crystal; symmetry; theory; result
Sn3Si4C5Ge2; Cm; GGA-PBEsol; average volume per atom 15.1 Å^3/atom
WNbCN; Pm; r2SCAN+rVV10; calculated energy gap 0.00 eV